Sr2P (space group Fd-3m)
functional: MACE-MPA-0 (machine-learned potential)
longitudinal speed of sound in a polycrystal: 3.652 km/s
transverse speed of sound in a polycrystal: 2.058 km/s
elastic Debye temperature: 197.2 K

WNi4 (space group C2/m)
functional: DFT (PBEsol)
longitudinal speed of sound in a polycrystal: 5.088 km/s
transverse speed of sound in a polycrystal: 2.197 km/s
elastic Debye temperature: 325.0 K

Y5Ir2O12 (space group C2/m)
functional: DFT (PBEsol)
longitudinal speed of sound in a polycrystal: 6.043 km/s
transverse speed of sound in a polycrystal: 3.129 km/s
elastic Debye temperature: 443.3 K

SrCaW2O8 (space group P2)
functional: r2SCAN meta-GGA
longitudinal speed of sound in a polycrystal: 4.620 km/s
transverse speed of sound in a polycrystal: 2.429 km/s
elastic Debye temperature: 340.1 K

MgPo (space group F-43m)
functional: DFT (PBEsol)
longitudinal speed of sound in a polycrystal: 2.873 km/s
transverse speed of sound in a polycrystal: 1.339 km/s
elastic Debye temperature: 135.3 K

TaIrCu2Ni2 (space group Imm2)
functional: HSE06 hybrid DFT
longitudinal speed of sound in a polycrystal: 5.165 km/s
transverse speed of sound in a polycrystal: 2.640 km/s
elastic Debye temperature: 381.9 K

MgCd3SeSTe2 (space group Cm)
functional: DFT (PBEsol)
longitudinal speed of sound in a polycrystal: 3.597 km/s
transverse speed of sound in a polycrystal: 1.697 km/s
elastic Debye temperature: 183.9 K

BaIrAl2In2 (space group Pmc21)
functional: DFT (PBEsol)
longitudinal speed of sound in a polycrystal: 3.866 km/s
transverse speed of sound in a polycrystal: 2.230 km/s
elastic Debye temperature: 259.7 K

RhZnSb (space group F-43m)
functional: PET-OMat-S (machine-learned potential)
longitudinal speed of sound in a polycrystal: 3.944 km/s
transverse speed of sound in a polycrystal: 1.317 km/s
elastic Debye temperature: 166.2 K

Al5AsP3Sb (space group Cm)
functional: r2SCAN meta-GGA
longitudinal speed of sound in a polycrystal: 6.700 km/s
transverse speed of sound in a polycrystal: 3.835 km/s
elastic Debye temperature: 449.2 K

MgBe7C4 (space group P-43m)
functional: DFT (PBEsol)
longitudinal speed of sound in a polycrystal: 12.29 km/s
transverse speed of sound in a polycrystal: 7.650 km/s
elastic Debye temperature: 1283 K

Ga2Al2PSbAs2 (space group Pm)
functional: GAM
longitudinal speed of sound in a polycrystal: 5.168 km/s
transverse speed of sound in a polycrystal: 3.117 km/s
elastic Debye temperature: 351.4 K

YTi3O6 (space group R3)
functional: DFT (PBEsol)
longitudinal speed of sound in a polycrystal: 7.651 km/s
transverse speed of sound in a polycrystal: 3.695 km/s
elastic Debye temperature: 555.2 K

Mg2Pt6B (space group Fm-3m)
functional: PET-OMat-S (machine-learned potential)
longitudinal speed of sound in a polycrystal: 4.141 km/s
transverse speed of sound in a polycrystal: 1.959 km/s
elastic Debye temperature: 266.2 K

LaYbSe2S (space group Cmc21)
functional: DFT (PBEsol)
longitudinal speed of sound in a polycrystal: 3.983 km/s
transverse speed of sound in a polycrystal: 2.012 km/s
elastic Debye temperature: 229.9 K

Sc8BiSbTe6 (space group Fmm2)
functional: DFT (PBEsol)
longitudinal speed of sound in a polycrystal: 4.456 km/s
transverse speed of sound in a polycrystal: 2.514 km/s
elastic Debye temperature: 284.8 K

AlGaPSb (space group Pm)
functional: r2SCAN meta-GGA
longitudinal speed of sound in a polycrystal: 5.373 km/s
transverse speed of sound in a polycrystal: 3.103 km/s
elastic Debye temperature: 353.5 K

Rb2IrO2F4 (space group C2/m)
functional: DFT (PBEsol)
longitudinal speed of sound in a polycrystal: 2.738 km/s
transverse speed of sound in a polycrystal: 1.481 km/s
elastic Debye temperature: 193.6 K

Sr2LaYO8 (space group Cm)
functional: r2SCAN meta-GGA
longitudinal speed of sound in a polycrystal: 4.818 km/s
transverse speed of sound in a polycrystal: 2.262 km/s
elastic Debye temperature: 304.6 K

Ti4Au4AlTl3 (space group P-43m)
functional: HISS
longitudinal speed of sound in a polycrystal: 4.087 km/s
transverse speed of sound in a polycrystal: 1.994 km/s
elastic Debye temperature: 244.7 K

ZrCoNiSn (space group F-43m)
functional: MACE-MPA-0 (machine-learned potential)
longitudinal speed of sound in a polycrystal: 4.950 km/s
transverse speed of sound in a polycrystal: 2.266 km/s
elastic Debye temperature: 304.9 K

Ba2UNiO6 (space group Fm-3m)
functional: HISS
remark: doubtful
longitudinal speed of sound in a polycrystal: 5.273 km/s
transverse speed of sound in a polycrystal: 2.823 km/s
elastic Debye temperature: 386.7 K

YRhZn4 (space group F-43m)
functional: PET-OMat-S (machine-learned potential)
longitudinal speed of sound in a polycrystal: 4.692 km/s
transverse speed of sound in a polycrystal: 2.518 km/s
elastic Debye temperature: 332.6 K

AgGaSeS (space group Pc)
functional: DFT (PBEsol)
longitudinal speed of sound in a polycrystal: 4.162 km/s
transverse speed of sound in a polycrystal: 1.957 km/s
elastic Debye temperature: 232.0 K

In6GaAs2PSb4 (space group Cm)
functional: PET-MAD-S 1.6+D3(BJ) (machine-learned potential)
longitudinal speed of sound in a polycrystal: 3.835 km/s
transverse speed of sound in a polycrystal: 2.073 km/s
elastic Debye temperature: 221.4 K

Fe2Pt2Pd5 (space group C2/m)
functional: DFT (PBEsol)
longitudinal speed of sound in a polycrystal: 4.820 km/s
transverse speed of sound in a polycrystal: 2.352 km/s
elastic Debye temperature: 325.4 K

Ag2Cu2TeO6 (space group C2/m)
functional: DFT (PBEsol)
remark: not the ground state
longitudinal speed of sound in a polycrystal: 3.680 km/s
transverse speed of sound in a polycrystal: 1.922 km/s
elastic Debye temperature: 267.1 K

TaMnRuGa (space group F-43m)
functional: PET-OMat-S (machine-learned potential)
longitudinal speed of sound in a polycrystal: 5.325 km/s
transverse speed of sound in a polycrystal: 2.747 km/s
elastic Debye temperature: 377.6 K

RaTe (space group Fm-3m)
functional: DFT (PBEsol)
longitudinal speed of sound in a polycrystal: 2.828 km/s
transverse speed of sound in a polycrystal: 1.579 km/s
elastic Debye temperature: 146.5 K

Ga3Al2P3Sb2 (space group Imm2)
functional: DFT (PBEsol)
longitudinal speed of sound in a polycrystal: 5.370 km/s
transverse speed of sound in a polycrystal: 3.071 km/s
elastic Debye temperature: 355.8 K

cubic CaGeO3 perovskite
functional: rigid-ion Morse (force field)
longitudinal speed of sound in a polycrystal: 8.668 km/s
transverse speed of sound in a polycrystal: 4.955 km/s
elastic Debye temperature: 748.1 K
expt.: CaGeO3 (perovskite, Pnma): longitudinal speed of sound 8.15 km/s (isotropic aggregate value), transverse speed of sound 4.59 km/s (isotropic aggregate)

Sc9Bi3CN2 (space group P-3m1)
functional: DFT (PBEsol)
longitudinal speed of sound in a polycrystal: 5.374 km/s
transverse speed of sound in a polycrystal: 3.118 km/s
elastic Debye temperature: 393.9 K